Pt2NiO6(10-10) surface [P-31m], half a plane of NiO2 termination above PtO2 / r2SCAN meta-GGA / direction-averaged surface stress (tensile positive) -0.5 N/m
Ni16V6Si7(1 0 0) surface [Fm-3m], half a plane of Si termination above V / r2SCAN meta-GGA / direction-averaged surface stress (tensile positive) 1.9 N/m
Sr2Cu2O5 [Pbam], (100) surface, ending in half a plane of O over SrO / r2SCAN meta-GGA / direction-averaged surface stress (tensile positive) 0.2 N/m
ScSr2GeSe5(1 0 0) surface [Cmc21], half a plane of ScSr2GeSe5 termination above ScSr2GeSe5 / r2SCAN+rVV10 / direction-averaged surface stress (tensile positive) -0.2 N/m
Sr4Te3S [P2/c], (10-1) surface, ending in Sr over Sr2Te3S / r2SCAN+rVV10 / direction-averaged surface stress (tensile positive) 0.7 N/m
Zn4Pd4La3(0 0 1) surface [Immm], Pd termination above 2 Zn / r2SCAN meta-GGA / direction-averaged surface stress (tensile positive) -0.1 N/m
Ga2RuSc3(1 0 1) surface [P4/mmm], ScGa termination above ScRu / r2SCAN meta-GGA / direction-averaged surface stress (tensile positive) 1.8 N/m
In5Sr3(0 1 0) surface [Cmcm], 2 Sr termination above 2 In / r2SCAN meta-GGA / direction-averaged surface stress (tensile positive) 0.6 N/m
RuAuF6(11-20) surface [R-3], F termination above F / r2SCAN meta-GGA / direction-averaged surface stress (tensile positive) 0.4 N/m
VCdCuO4(0 1 0) surface [Cmcm], 2 O termination above Cu / r2SCAN meta-GGA / direction-averaged surface stress (tensile positive) 1.7 N/m
IrIn3 [Pnma], (100) surface, ending in In over Ir / r2SCAN meta-GGA / direction-averaged surface stress (tensile positive) 0.9 N/m
UNi2Ge2 [I4/mmm], (101) surface, ending in half a plane of U over Ni / r2SCAN meta-GGA / direction-averaged surface stress (tensile positive) 0.4 N/m
CrB-type ZrAl [Cmcm], (001) surface, ending in ZrAl over ZrAl / r2SCAN meta-GGA / direction-averaged surface stress (tensile positive) 2.0 N/m
WMo5Al2 [P-4m2], (001) surface, ending in half a plane of Mo over Mo2Al / r2SCAN meta-GGA / direction-averaged surface stress (tensile positive) 2.3 N/m
Cs2HfF6 (caesium hexafluorohafnate) [P-3m1], (0001) facet, Cs termination above 3 F / r2SCAN meta-GGA / direction-averaged surface stress (tensile positive) 0.0 N/m
KNaThF6 [P-3], (10-10) surface, ending in half a plane of Na over F / r2SCAN meta-GGA / direction-averaged surface stress (tensile positive) 0.1 N/m
BiZnSr2P(0 0 1) surface [P21/m], Sr termination above Bi / r2SCAN+rVV10 / direction-averaged surface stress (tensile positive) -0.1 N/m
Ti2ScN(1 0 0) surface [Cmmm], Ti2ScN termination above Ti2ScN / r2SCAN meta-GGA / direction-averaged surface stress (tensile positive) 1.1 N/m
AlRu6Si5(0 1 1) surface [Immm], half a plane of Al termination above Ru / r2SCAN meta-GGA / direction-averaged surface stress (tensile positive) 2.3 N/m
Au2Ca5(1 1 0) surface [C2/c], Ca termination above Au / r2SCAN meta-GGA / direction-averaged surface stress (tensile positive) 0.3 N/m
stannite SnCdAg2Se4(1 0 2) surface, SnCdAg2Se4 termination above SnCdAg2Se4 / r2SCAN+rVV10 / direction-averaged surface stress (tensile positive) 0.6 N/m
AlScCO(0001) surface [R-3m], half a plane of Sc termination above O / r2SCAN meta-GGA / direction-averaged surface stress (tensile positive) -4.5 N/m
V5Te8 [C2/m], (001) surface, ending in half a plane of V over Te / r2SCAN+rVV10 / direction-averaged surface stress (tensile positive) 0.0 N/m
MgCd2Se2S [Cmc21], (110) surface, ending in MgCdSeS over CdSe / r2SCAN+rVV10 / direction-averaged surface stress (tensile positive) 0.1 N/m